Relaxed structures from a DFT study of an SnS-type monolayer of GeSe; at +4% biaxial strain

They can include metastable forms, forms that only their symmetry keeps from distorting, and reference structures, such as a clean host or a free molecule. Many lattices were held, and may come from another functional.

A free-standing sheet (2 Ge and 2 Se atoms), relaxed in r2SCAN+rVV10:
4
Lattice="4.8004 0 0 0 3.9232 0 0 0 17" pbc="T T F"
Se 1.461 0 6.933
Ge 2.805 1.962 8.017
Ge 0.032 0 8.983
Se 1.376 1.962 10.067

A free-standing sheet (2 Ge and 2 Se atoms), relaxed in r2SCAN:
4
Lattice="4.943 0 0 0 3.9031 0 0 0 17" pbc="T T F"
Se 1.512 0 6.936
Ge 2.86 1.952 8.019
Ge 0.061 0 8.981
Se 1.409 1.952 10.064

A free-standing sheet (2 Ge and 2 Se atoms), relaxed in PBEsol:
4
Lattice="4.2334 0 0 0 4.101 0 0 0 17" pbc="T T F"
Se 1.257 0 6.894
Ge 2.527 2.051 7.971
Ge 4.208 0 9.029
Se 1.245 2.051 10.106

A free-standing sheet (2 Ge and 2 Se atoms), relaxed in LDA:
4
Lattice="4.1869 0 0 0 4.0691 0 0 0 17" pbc="T T F"
Se 1.234 0 6.908
Ge 2.511 2.035 7.962
Ge 4.15 0 9.038
Se 1.24 2.035 10.092
